rev-vdW-DF2 run on OF2 [P42/mnm] finished: E_f = 0.43 eV per atom
DFT (LDA) run on HfFeNiSi2 [Cccm, #66] finished: E_f = -0.80 eV per atom
PET-OMAD-S (machine-learned potential) run on AuCd-type MoIr finished: E_f = -0.33 eV per atom
DFT-r2SCAN run on dimanganese phosphide (Mn2P) [I4/mcm, #140] finished: E_f = -0.01 eV per atom
DFT-HSE06 run on α-ThSi2-type lanthanum disilicide [I4_1/amd, #141] (remark: doubtful: it includes the strain energy of another functional's geometry) finished: E_f = -0.71 eV per atom; vs lab value: formation enthalpy = -44.4 kcal/mol (298 K)
BEEF-vdW run on Li2HgSnS2Se2 [Fmm2, #42] finished: E_f = -0.74 eV per atom
DFT (LDA) run on Sc4CoCu2Ga [R-3m, #166] (remark: doubtful: it includes the strain energy of another functional's geometry) finished: E_f = -0.42 eV per atom
rSCAN run on CaSn2Te3 [P-3m1, #164] finished: E_f = -0.77 eV per atom
DFT-HSE06 run on MnFe2PdCo2 [P4mm, #99] (remark: doubtful: it includes the strain energy of another functional's geometry) finished: E_f = -0.33 eV per atom
SevenNet-l3i5 (machine-learned potential) run on PbCd3Se2S2 [P1, #1], ordered P1 structure with 50% unlike-atom pairs finished: E_f = -0.55 eV per atom
SevenNet-0 (machine-learned potential) run on Mg2AgO6I [R3, #146], ordered R3 structure with 88% unlike-atom pairs finished: E_f = -1.30 eV per atom
DFT-HSE06 run on TaV3Co4Ge4 [Cc, #9] (remark: doubtful: it includes the strain energy of another functional's geometry) finished: E_f = -0.18 eV per atom